gaseous VH(OEt)3, name: triethoxohydridovanadium by binary-encounter-Bethe (BEB) theory on Hartree-Fock orbitals with an ωB97M-V threshold (remark: not checked against measurements) => rate coefficient for ionization by electron impact (Maxwell–Boltzmann distribution, k_BT_e = 2 eV) 3.7e-16 m³/s, rate coefficient for ionization by electron impact (Maxwell–Boltzmann distribution, k_BT_e = 3 eV) 3.1e-15 m³/s, rate coefficient for ionization by electron impact (Maxwell–Boltzmann distribution, k_BT_e = 5 eV) 2.3e-14 m³/s, rate coefficient for ionization by electron impact (Maxwell–Boltzmann distribution, k_BT_e = 10 eV) 1.4e-13 m³/s
gaseous CoF(CO), name: carbonylfluorocobalt by binary-encounter-Bethe (BEB) theory on Hartree-Fock orbitals with an ωB97M-V threshold (remark: not checked against measurements) => rate coefficient for ionization by electron impact (Maxwell–Boltzmann distribution, k_BT_e = 2 eV) 7.2e-17 m³/s